DFT results

monoclinic In3NPAs(010) surface (Cm, No. 8), 4.0 Å thick film; DFT (r2SCAN); electron affinity (EA): 3.6 eV
InN(11-20) surface, 7.2 Å thick film; PBE+D3; electron affinity (EA): 4.8 eV; vs experimental value: InN (P63mc): electron affinity = 5.8 eV
orthorhombic PbCl2(100) surface, 7.5 Å thick film; HSE06@PBE; electron affinity (EA): 2.6 eV
tetragonal AlScGaN3(110) surface (I4mm, No. 107), 8.6 Å thick film; DFT (PBEsol); electron affinity (EA): 2.6 eV